Calculated properties

[WC] Mg2Zn [P-62m], (10-10) surface, 4.6 Å film: E_vac − EF = 3.13 eV
[rev-vdW-DF2] VC, (001) film, about 8 Å thick, with W for the outermost V: E_vac − EF = 4.64 eV
[DFT (LDA)] FeB-type HfSi [Pnma], (100) surface, 17.0 Å film: E_vac − EF = 3.08 eV
[DFT (LDA)] OTl2, neutral vacant oxygen site in a sheet, 36-atom supercell: E_vac − EF = 4.09 eV